Calculated properties

NiAl2S4 (P-3m1) by r2SCAN+rVV10 => formation energy from the elements -1.03 eV per atom
monoclinic Zr₈CO₃ (C2/m, no. 12) by DFT-PBEsol => calculated electronic band gap 0.00 eV
orthorhombic Ni₃Rh₂ (Immm, no. 71) by DFT-r2SCAN => RMS Fermi velocity v_F,rms 4.22 10⁵ m/s, plasma frequency ω_p along a 6.97 eV, plasma frequency along the b axis 5.99 eV, c-axis plasma energy ħω_p 4.97 eV
BiCd2AlO6 (P21/c) by r2SCAN+rVV10 => bulk modulus B 183 GPa
triclinic SrCd₁₅Zn₈Se₁₆S₈ (P1, no. 1) by HSEsol => net spin moment 0.00 Bohr magnetons per atom
trigonal Li₃NdP₂ (P3̄m1, no. 164), (0001)-oriented surface by the study of adsorption in HSE06 (starting from r2SCAN's structures) => CO adsorption energy (HSE06) -0.28 eV
hexagonal Mg₇Ga (P6̄m2, no. 187) by DFT-r2SCAN => volumetric mass density 2.29 g/cm3, decomposition energy ΔE_d (compound minus competing phases) 48 meV per atom, cohesive energy (E_coh) 1.87 eV per atom, N(E_F) 0.33 per eV per atom
monoclinic RhAs₂ (rhodium diarsenide) (P2₁/c, no. 14) by r2SCANh => calculated minimum vertical gap between the valence and conduction bands 0.89 eV, calculated band gap with SOC 0.76 eV, volumetric mass density 8.11 g/cm3, decomposition energy ΔE_d (compound minus competing phases) -68 meV per atom [observed: optical gap = 1.15 eV (powder, 298 K, diffuse reflectance), density = 8.15 g/cm³ (arsenopyrite, 298 K)]
orthorhombic RhBi₃ (Pnma, no. 62), (001)-oriented surface by DFT-r2SCAN => oxygen adsorption energy calculated with the r²SCAN functional 0.977 eV, energy of adsorption of OOH (r²SCAN meta-GGA) 3.71 eV, atomic oxygen adsorption energy minus OOH adsorption energy from the r²SCAN meta-GGA -2.74 eV
rhombohedral AgCrSe₂ (silver chromium diselenide) (R3m, no. 160), (101̄1)-oriented surface by DFT-r2SCAN (remark: may be polar) => surface energy per unit area 0.54 J m-2
monoclinic ZrS₃ (zirconium trisulfide) (P2₁/m, no. 11), neutral S monovacancy by r2SCAN+rVV10 => vacancy-induced Δμ_tot 0.00 Bohr magnetons
monoclinic CaLaMgTaO₆ (Pc, no. 7), (010)-oriented surface by HSE06, as a correction to r2SCAN+rVV10 => IP (HSE06) 7.63 eV, EA (HSE06) 1.75 eV
alpha-NaFeO2-type potassium bismuth sulfide by DFT-r2SCAN => volumetric mass density 4.75 g/cm3, decomposition energy ΔE_d (compound minus competing phases) -68 meV per atom, cohesive energy (E_coh) 3.19 eV per atom
orthorhombic sodium tantalate (Pnma, no. 62), (010)-oriented surface by DFT-r2SCAN => surface energy per unit area 1.16 J m-2
rhombohedral Rh₁₀GeAs₄ (R3̄m, no. 166) by DFT-r2SCAN => net spin moment 0.00 Bohr magnetons per atom
monoclinic silver carbonate by DD-r2SCANH with spin-orbit coupling => calculated electronic band gap 2.77 eV [observed: band gap = 2.5 eV (monoclinic)]
orthorhombic Sr₃Au₄Si₄ (Immm, no. 71), neutral Sr monovacancy, Sr-rich by DFT-r2SCAN => formation energy E_f 3.58 eV
orthorhombic YPdGa₂ (Cmcm, no. 63) by DFT-r2SCAN => elongation of the equilibrium crystal shape 1.03, equilibrium crystal shape (ECS) flatness 1.09, area fraction of the dominant facet family in the Wulff shape 34 %, weighted surface energy of the Wulff shape 1.34 J m-2, E_form (5 nm NP) -0.664 eV per atom, Wulff shape sphericity Ψ 0.95
cubic Ca₂₆ZnO₂₇ (Fm3̄m, no. 225) by r2SCAN0 => volumetric mass density 3.51 g/cm3
monoclinic ZrW₇Si₁₆O₄₈ (C2, no. 5) by r2SCAN+U (remark: the magnetic order is undecided) => net spin moment 0.19 Bohr magnetons per atom
orthorhombic W₂CoB₂ (Immm, no. 71), (112)-oriented surface, no spin by DFT-r2SCAN => surface energy per unit area 3.28 J m-2
Ba2CaO3 (P-3m1), interstitial Al by a hydrogen-like model (on r2SCAN's band mass) (remark: a hydrogen-like estimate) => depth of the donor charge transition level from the CBM 0.01 eV, trap depth of the deepest defect level, relative to the nearest band edge 0.05 eV
triclinic Bi₇TiSi₈O₂₈ (P1, no. 1) by DFT-r2SCAN (remark: the magnetic order is undecided) => net spin moment 0.02 Bohr magnetons per atom
cubic ScNi (Pm3̄m, no. 221) by DFT-r2SCAN => net spin moment 0.00 Bohr magnetons per atom